| compound | symmetry | system | method | net Bader charge of one nitrogen atom located 2.8 Å from the centre of the defect [e] | net Bader charge of one nitrogen atom located 3.1 Å from the centre of the defect [e] | average Bader charge of 3 Si atoms 3.4 Å from the defect center [e] | net Bader charge of one nitrogen atom located 3.5 Å from the centre of the defect [e] | average Bader charge of 2 Si atoms 3.6 Å from the defect center [e] | net Bader charge of one nitrogen atom located 3.7 Å from the centre of the defect [e] |
|---|---|---|---|---|---|---|---|---|---|
| beta-Si3N4 | P63/m | C replacing N next to Mg replacing Si, charge -1, on the N site with 3 Si at 1.73 Å | r2SCAN | -2.32 | -2.32 | 3.07 | -2.32 | 3.09 | -2.32 |